formula  space group  case  method  remark  result
MnP₂ (manganese diphosphide)  P6/mmm  -  MN15-L  not the ground state  magnetic moment 0.00 μB per atom
Al5As4Sb  Imm2  -  DFT (LDA)  -  volume 23.6 Å³ per atom
ZnBeTe₂  P-4m2  [110] axis strained uniaxially by -0.8%  HSE12s  -  calculated band gap 2.52 eV
cubic AlPt₃  -  -3.6% equibiaxial strain in (001), other strain components zero  DFT-r2SCAN  without LO-TO splitting  highest zone-center phonon 268 cm⁻¹
AuPdTi  I4mm  -  MACE-MPA-0 (machine-learned potential)  without LO-TO splitting  highest zone-center phonon 204 cm⁻¹
NiCo₂Ta  P4/mmm  -  PET-OMat-S (machine-learned potential)  -  shear modulus (Hill average) 115.5 GPa; Young's modulus (Hill average) 295.1 GPa; elastic constant C11 326.7 GPa; elastic constant C12 151.8 GPa; elastic constant C13 177.4 GPa; elastic constant C33 325.6 GPa
H₂CdO₂  Cm  +2% biaxial strain parallel to (001)  DFT-r2SCAN  -  energy relative to the unstrained cell 1.470 meV/atom; mean in-plane stress, positive in tension 1.135 GPa
NiCN₂ (nickel carbodiimide)  P-6m2  -  BEEF-vdW  -  magnetic moment 0.00 μB per atom